Computed values

[rev-vdW-DF2//r²SCAN+rVV10] model SiOCH surface (methylated a-SiO2, 2.8 Si-CH3 and 1.4 OH per nm²) bearing O-MoCl4* formed from O-H* and MoCl5 with release of HCl, reaction MoCl4* + H2 → MoHCl3* + HCl, 1.45 nm² cell (remark: not checked against measurements; from a constrained structure, not a true saddle; one patch of a glass that a learned potential made; the reference surface relaxed to a lower form; the slab may have a lower form): Ea from the adsorbed state = 0.81 eV, transition-state level, with the zero of energy at the separated reactants = 0.78 eV
[rev-vdW-DF2//r²SCAN+rVV10] Ge(111), with one H on each top Ge atom, etch step (*Ge)3GeF + HF(g) → (*Ge)2GeF2 + *GeH (HF breaking the Ge-Ge back bond), 1.25 nm² cell (remark: r2SCAN+rVV10 missed its lab check on barriers): energy barrier from the adsorbed reactants to the transition state = 1.93 eV, transition-state energy minus the sum of the isolated reactant energies = 1.50 eV, reverse barrier height = 1.16 eV
[HSE06-D3(BJ)//r²SCAN+rVV10 with a ωB97M-V cluster correction] (110)-oriented silicon in which every top surface atom carries one H atom, etch step (*Si)(*SiH)2SiF + H2O(g) → (*SiH)2SiF(OH) + *SiH (H2O breaking the Si-Si back bond), 1.25 nm² cell (remark: r2SCAN+rVV10 missed its lab check on barriers; a higher saddle may lie on the way): energy barrier from the adsorbed reactants to the transition state = 1.29 eV, transition-state energy minus the sum of the isolated reactant energies = 1.09 eV, reverse barrier height = 1.70 eV
[HSE06-D3(BJ)//r²SCAN+rVV10 with a ωB97M-V cluster correction] hydrogen-passivated silicon (110) surface outside the reaction site, reaction SiH3CH3(g) → SiH2CH3* + H* (dissociative adsorption) at two bonded surface atoms (bare Ge and bare Ge), 1.25 nm² cell (remark: r2SCAN+rVV10 missed its lab check on barriers): activation barrier from the adsorbed state = 0.83 eV, ΔE‡ measured from the infinitely separated reactants = 0.33 eV, activation energy of the reverse reaction = 2.20 eV, overall kinetic barrier (largest cumulative energy climb between any state and a later one) = 0.83 eV
[r²SCAN+rVV10] amorphous Si3N4 slab terminated by F (4.3 per nm²) and NH (4.3 per nm²), reaction Hf(NMe2)4 → Hf(NMe2)3* + NMe2* (opening one of the surface's Si-N bonds; Hf(NMe2)4 = tetrakis(dimethylamido)hafnium), 1.16 nm² cell (remark: this method missed its lab check on barriers; crowded by its periodic images; its edge-sharing tetrahedra may be unusually reactive; one patch of a glass that a learned potential made; the saddle may be that of another motion; the slab has a lower form): Ea from the adsorbed state = 0.43 eV, transition-state level, with the zero of energy at the separated reactants = -0.96 eV